{"formula": "lone rhodium adatom at a B step on Rh(111) whose edge has antimony in every second site", "xc": "RPBE", "remark": "the same calculation in r2SCAN+rVV10 missed its lab check on metal adatoms; the adatom is metastable, as it's lower once it enters or rearranges the surface; the added element's arrangement is assumed", "step-foot adsorption energy, E_ads = E(slab+atom) − E(slab) − E(atom) [eV]": -4.246}
{"formula": "single Cu adatom at a type-A step edge (square microfacet) of Ru(0001)", "xc": "r2SCAN+rVV10", "remark": "this method missed its lab check on metal adatoms; the slab's magnetism may be an artefact", "step-foot adsorption energy, E_ads = E(slab+atom) − E(slab) − E(atom) [eV]": -4.418}
{"formula": "a single Cu adatom at a B step (with a triangular microfacet), with Ag in every second site of its edge, of Cu(111)", "xc": "RPBE", "remark": "the same calculation in r2SCAN+rVV10 missed its lab check on metal adatoms; the adatom is metastable, as it's lower once it enters or rearranges the surface; the added element's arrangement is assumed", "step-foot adsorption energy, E_ads = E(slab+atom) − E(slab) − E(atom) [eV]": -2.761}
{"formula": "a single Ir adatom at an A step (with a square microfacet), with Ge in every second site of its edge, of Ir(111)", "xc": "DFT (PBEsol)", "remark": "the same calculation in r2SCAN+rVV10 missed its lab check on metal adatoms; the adatom is metastable, as it's lower once it enters or rearranges the surface; the added element's arrangement is assumed", "step-foot adsorption energy, E_ads = E(slab+atom) − E(slab) − E(atom) [eV]": -7.584}